Crystal	Theory	Remark	Segregation energy from its most stable site in bulk Ir (negative if bound) [eV]
diffusion of P within the plane of the Σ3 (112)/[11̄0] symmetric tilt GB of FCC Ir	RPBE	the same calculation in r2SCAN missed its lab check	-1.26